{"compound": "Li6O2ClBr", "space_group": "P4/mmm, #123", "system": "-1% biaxial strain in the (001) plane", "method": "MACE-MPA-0 (machine-learned potential)", "volume [Å³/atom]": 12.3}